DFT results

formula & case & method & shortest Rh-Mo distance from the solute [Å] & Bader charge of solute Rh [e] & Rh solute Voronoi volume [Å3] \\
\hline
Rh-doped Σ11 (332)[1-10] symmetric tilt grain boundary in bcc Mo & most stable site, solute coverage of 1 atom per 0.93 nm² & r²SCAN & 2.54 & -1.07 & 15.4 \\